[ωB97M-V/SMD//B3LYP-D4] second transition state in the aqueous cleavage of the Ta-N bond of TaO(OH)2-NHTaO(OH)2 (a cluster model of the oxidised surface of a nitride of Ta) by F⁻, 3 further explicit waters, etchant at 1 mol/L, a path on which the metal first binds the new group; at this point: Ta-N breaks: WBI(Ta–N_leaving) = 0.06